| crystal | symmetry | system | theory | remark | result |
|---|---|---|---|---|---|
| the reaction CH3CH2CH2CH3* → CH3CH2CH2CH2* + H* on Al-terminated γ-TiAl(110) | - | - | r²SCAN+rVV10//rev-vdW-DF2 | the same calculation in rev-vdW-DF2 missed its lab check; the slab's lower magnetic state isn't used | E_a from the adsorbed reactant 1.56 eV; energy of the activated complex relative to the reactant in the gas phase 1.23 eV |
| CH₂CHCH₂* → CH₂CCH₂* + H* on Ir(111) | - | - | rev-vdW-DF2 | not checked against measurements | Δ_rE for separately adsorbed species -0.05 eV |
| ZnTe | F-43m | N on Te's site next to interstitial H, charge 0, C3v symmetry, local vibrational mode: the 3rd highest of 5, 2-fold degenerate | HSE06 at r²SCAN's lattice | - | harmonic wavenumber for a supercell of 64 lattice sites with single-k-point sampling 495 1/cm |
| amorphous SiO₂ slab bearing 4.1 surface Si-CH₃ groups per nm² | - | reaction C-H* + RuO4 → C-(RuO4·H)*, slab cell with a surface area of 1.45 nm² | ωB97M-V//r²SCAN+rVV10 | not checked against measurements; may include the release of crowding strain; one patch of a glass that a learned potential made; the slab may have a lower form | reaction energy from the separated reactants to the adsorbed products, with the surface annealed -2.30 eV |
| Si(100)-(2×1) with two H per dimer, one on each dimer atom | - | reaction SiH3Me → SiH2Me* + H* (opening one of the surface's Si-Si bonds; SiH3Me = methylsilane), 1.18 nm² supercell, gas pressure 10 Pa | transition-state theory on optB88-vdW//r²SCAN+rVV10 | r2SCAN+rVV10 missed its lab check on sticking probabilities | log₁₀ of the net reaction rate per surface site (s⁻¹) at 150 °C, side reactions ignored -20.3; log₁₀ of the net reaction rate per surface site (s⁻¹) at 250 °C, side reactions ignored -16.0; log₁₀ of the net reaction rate per surface site (s⁻¹) at 350 °C, side reactions ignored -13.1; log₁₀ of the net reaction rate per surface site (s⁻¹) at 450 °C, side reactions ignored -10.9 |
| diamond (carbon) | - | Br on a lattice site (Br_{C}) | HSE06 | the host's gap may be too narrow | (+3/+2) defect level above the top of the valence band 0.39 eV; (+3/+2) defect level below the bottom of the conduction band 4.91 eV; (+2/+1) defect level above the top of the valence band 1.52 eV; (+2/+1) defect level below the bottom of the conduction band 3.78 eV; (+1/0) defect level above the top of the valence band 3.02 eV; (+1/0) defect level below the bottom of the conduction band 2.27 eV |
| gas-phase reaction Cu(C5Me5)2 → Cu(C5Me5) + C5Me5 | - | - | a collision-limit estimate on PBE0-D3(BJ) | not checked against measurements; the functionals disagree widely | upper-limit estimate of log10(k_∞ / s⁻¹) at T = 200 °C -5.0; upper-limit estimate of log10(k_∞ / s⁻¹) at T = 300 °C -0.7; upper-limit estimate of log10(k_∞ / s⁻¹) at T = 400 °C 2.4 |
| step in which adsorbed CH₂C(C)O and adsorbed O react to give adsorbed CHC(C)O and adsorbed OH on Mo(111) | - | - | RPBE//rev-vdW-DF2 | not checked against measurements | Δ_rE for separately adsorbed species 0.43 eV |
| dissociation of aqueous [Ge(C₂O₄)(OH)₂(H₂O)₂] into H⁺ and [Ge(C₂O₄)(OH)₃(H₂O)]⁻ | - | ligand, in any protonation state: oxalate | r²SCAN-D4/SMD//B3LYP-D4 with no outer waters and a literature proton hydration energy | the same calculation in ωB97M-V/SMD missed its lab check; the method's mean absolute error on like measurements is 4.0 log units | acid dissociation constant (pKa) at 25 °C -3.0 |
| O vacancy with added NH near the interface of amorphous Al₂O₃ on amorphous InGaZnO₄ | - | 0.4 Å deep in a-Al₂O₃, measured from interface 2 | r2SCAN | one site in one model; a metastable level in HSE06; the passivant doesn't stay bonded at the defect; the same calculation in HSE06 missed its lab check | +1/0 CTL referenced to the VBM of amorphous InGaZnO₄ 0.51 eV |
| an O vacancy near the interface of amorphous Al2O3 on amorphous In3GaZn2O8 | - | 0.4 Å into the amorphous Al2O3 from interface 2 | TASK | one site in one model; a nearby site is lower; a lower state of another sort isn't counted; includes a wider rearrangement of the stack; a lower structure may be missing; the same calculation in HSE06 missed its lab check | +2/0 CTL referenced to the VBM of amorphous In₃GaZn₂O₈ 1.99 eV |
| scandium trialuminide (Al₃Sc) | - | open [11-2] step on the (111) surface, L12 structure, unreconstructed, one layer high, from the vicinal (243) surface with terraces 8.6 Å wide, second lowest-energy edge termination in PBEsol at midway chemical potentials, whose least coordinated atom is Al with 6 neighbours, with 0.33 fewer Sc atoms per period than the crystal and its terraces would have, for the Al atom with 10 neighbours within 3.46 Å | PBEsol | - | outward displacement from the bulk position normal to the vicinal surface 0.15 Å; average bond length change relative to bulk 0.8 % |
| tungstenite (tungsten disulfide) | P6₃/mmc | H interstitial defect (Hᵢ), 2H polytype, at the measured lattice, charge -1, Cs symmetry, local vibrational mode: the 3rd highest of 4, a bend or wag of H across its bond to S | r2SCAN | - | wave number within the harmonic approximation 705 1/cm; ω_harm (defect H → D) 509 1/cm; harmonic vibrational wavenumber after ³²S → ³⁴S substitution of one S atom 1.48 Å from the H of the defect 705 1/cm |
| bare TiN(100) | - | (1-ethyl-1,4-cyclohexadiene)(ethylbenzene)ruthenium adsorbed on a full inhibitor layer of butanal (bound by butanal → C4H7O* + ½ H2; 5.6 per nm²), less one molecule per cell,, 1.78 nm² cell, gas at 10 Pa | transition-state theory on optB88-vdW//r²SCAN+rVV10 | not checked against measurements; with estimated vibrations | common logarithm of the fraction of sites occupied by the intact molecule at equilibrium at 250 °C, disregarding reactions -7.2 |
| amorphous multicomponent oxide with In, Ga and Zn cations in a mole ratio of 4:1:1 | - | O atom (bonded to 4 In; 3.34 Å from the defect) at interstitial H (charge +1; as a hydroxyl; nearest metals Zn at 2.5 Å, In at 2.6 Å, Ga at 2.6 Å, In at 2.7 Å and In at 3.0 Å) | HSE06 on r²SCAN geometries | such values missed their lab check; a learned potential made the glass | NQCC C_Q for ¹⁷O -2.76 MHz |
| amorphous multicomponent oxide with In, Ga and Zn cations in a mole ratio of 3:1:1 | - | O atom (bonded to 2 In, 1 Ga and 1 Zn; 3.46 Å from the defect) at an O vacancy (charge 0; the missing O was bonded to 3 In; nearest metals In at 1.9 Å, In at 1.9 Å, In at 2.0 Å, Ga at 3.5 Å and In at 3.8 Å) | r2SCAN | not checked against measurements; a learned potential made the glass; with the core hole its sign may differ | initial-state O 1s core-level binding energy shift relative to the O average in the defect-free film 0.15 eV; initial-state ΔBE(O 1s) vs. the same atom without the defect 0.13 eV |